First-principles data

| formula | space group | case | method | remark | resistivity times mean free path, ρλ (along c) [10⁻¹⁶ Ω m²] |
|---|---|---|---|---|---|
| ThCr2Si2-type Co₂LaSi₂ | I4/mmm, no. 139 | - | GGA-PBEsol | - | 8.892 |
| InHf₅ | P4/mmm, no. 123 | in the Nb₅In lattice | GGA-PBEsol | - | 23.18 |
| Ga₃PtMg | I4mm, no. 107 | - | GGA-PBEsol | - | 19.49 |
| Ru₂YSrSi₂ | P4mm, no. 99 | in the LaYRu₂Si₂ lattice | GGA-PBEsol | - | 15.50 |
| TaHfMoRh | P4mm | on the lattice of TaNbMoRh | r²SCAN | - | 38.61 |
| CaPdAlSi2 | I-4m2 | - | r²SCAN | - | 23.46 |
| Y₃N₂ | R3̄m, no. 166 | - | r²SCAN | - | 92.37 |
| ZnInZr₂ | P4/mmm, no. 123 | - | GGA-PBEsol | doubtful | 30.51 |
| AuIrTi₄ | P4/mmm, no. 123 | - | r²SCAN | - | 32.15 |
| Li2B | R-3m | on the lattice of Mg2B | r²SCAN+D3(BJ) | - | 31.04 |
| Hf₃C₂ | R3m, no. 160 | - | GGA-PBEsol | - | 30.66 |
| CuAu₄ | I4/mmm, no. 139 | - | GGA-PBEsol | - | 9.413 |
| PdSrSi₃ | I4mm, no. 107 | - | r²SCAN | - | 22.08 |
| RuMo₂Nb₃ | P4/mmm, no. 123 | in the V₃Mo₂Ru lattice | GGA-PBEsol | - | 9.902 |
| Au₂CaBa | P4/mmm, no. 123 | - | r²SCAN | - | 14.57 |
| La3Ge | I4/mmm | on the lattice of La3Sn | GGA-PBEsol | - | 13.17 |